a-Si3N4 with an areal density of 4.3 per nm² for NH2 and 4.3 per nm² for NH, full inhibitor layer of octylphosphonic acid (bound by OctPO3H2 + NH2* → PC8H18O3* + NH3), 1.16 nm² cell, 4.3 molecules per nm²
functional: r2SCAN+rVV10
remark: one patch of a glass that a learned potential made; the slab has a lower form
largest pinhole diameter after desorption of the least strongly bound molecule: 0.2 Å

aqueous cleavage of the Si-Si bond of SiH2-SiH2 in the ring SiH2(SiH2)3 (a cluster model of amorphous silicon) by HF, 3 further explicit waters, etchant at 1 mol/L, an alternative to the lowest path found, associative path
functional: ωB97M-V/SMD//B3LYP-D4
remark: this method missed its lab check
free energy of activation ΔG_act (25 °C, max. rise from reactants or any prior minimum): 82.0 kJ mol⁻¹